First-principles data

Crystal	Symmetry	Case	Method	Electronic DOS in a window of about ±0.4 eV centered on the Fermi energy [states/eV per atom]
Zr4IrGa	I422	neutral Ga vacancy, 24-atom cell	GGA-PBEsol	1.115
Pd6Bi5AsSb2	#1	two solute atoms near each other	r²SCAN	0.423